Calculated properties

| Compound | Symmetry | System | Functional | Remark | Calculated band gap [eV] | lab value |
|---|---|---|---|---|---|---|
| Mg<sub>2</sub>Pd<sub>3</sub>Sb | P-3m1, no. 164 | -1.2% biaxial strain in the (0001) plane | OFR2 | - | 0.00 | - |
| Li<sub>4</sub>RaSb<sub>2</sub> | R-3m, no. 166 | +1% biaxial strain in the (0001) plane | DFT-PBEsol | - | 0.52 | - |
| Pt4Pd6LiZn | I4/mmm | - | AM05 | - | 0.00 | - |
| BaSrMg<sub>4</sub>Ag<sub>6</sub> | P6/mmm, no. 191 | +4.5% biaxial strain in the (10-10) plane, other dimensions held | DFT-PBEsol | - | 0.00 | - |
| ZnPb<sub>3</sub>S<sub>3</sub>Se | R3m, no. 160 | - | WC | doubtful: the gap is so narrow that the bands may be crossed or inverted | 0.14 | - |
| Ni<sub>2</sub>AuGa | P4/mmm, no. 123 | - | HISS | - | 0.00 | - |
| Mg2Hg2SSe3 | P3m1 | - | DFT (LDA) | doubtful: the gap is so narrow that the bands may be crossed or inverted | 0.05 | - |
| CoMo<sub>3</sub> | Immm, no. 71 | - | DFT (LDA) | - | 0.00 | - |
| Cu<sub>2</sub>InAlS<sub>2</sub>Se<sub>2</sub> | P1, no. 1 | - | DFT (LDA) | - | 0.45 | - |
| InAl<sub>3</sub>P<sub>2</sub>As<sub>2</sub> | Cm, no. 8 | - | HSEsol | - | 2.06 | - |
| Sc<sub>8</sub>Zr<sub>2</sub>LiZn | I4/mmm, no. 139 | - | MS-PBEl | - | 0.00 | - |
| WOCl<sub>4</sub> | I4, no. 79 | - | HSE12+SOC | - | 3.22 | - |
| GaAlB<sub>2</sub>P<sub>4</sub> | Pm, no. 6 | -2.4% biaxial strain in the (100) plane | PBE0 | - | 1.55 | - |
| ordered ZrS<sub>1.25</sub>Se<sub>0.75</sub> | Pm, no. 6 | - | optB88-vdW | - | 0.55 | - |
| Ag<sub>2</sub>CdGeTe<sub>2</sub>Se<sub>2</sub> | C2, no. 5 | +1.5% biaxial strain in the (100) plane | DFT-HSE06 | - | 0.69 | - |
| Sb<sub>4</sub>Se<sub>3</sub> | Pnma, no. 62 | - | N12-SX | - | 1.90 | - |
| LuWO<sub>4</sub> | Cmmm, no. 65 | - | DFT-HSE06 | doubtful: a missing or small moment may come from starting with too little spin, or none | 0.00 | - |
| SnGeO<sub>3</sub> | R3, no. 146 | - | DFT-HSE06 | - | 3.52 | - |
| Cd<sub>2</sub>Zn<sub>2</sub>S<sub>3</sub>Se | Cmm2, no. 35 | +1.2% uniaxial strain along [010] | BEEF-vdW | - | 1.12 | - |
| GeSb4Se7 | P-3m1 | - | DFT (LDA) | doubtful: the k-points may have missed a band edge, or a crossing of bands | 0.35 | - |
| BrCl | Cmcm, no. 63 | +1% biaxial strain in the (100) plane, other dimensions held | HSE06+D3 | - | 3.17 | - |
| NbMoSeTe<sub>3</sub> | P3m1, no. 156 | - | DFT-HSE06 | - | 0.00 | - |
| NaAlMo<sub>2</sub>O<sub>8</sub> | P-3m1, no. 164 | - | LC-ωPBE | - | 11.21 | NaAlMo2O8 (monoclinic, C2/c): optical gap 4.5 eV (ceramic, diffuse reflectance) |
| In<sub>2</sub>SnPb | F222, no. 22 | - | DFT-HSE06 | - | 0.00 | - |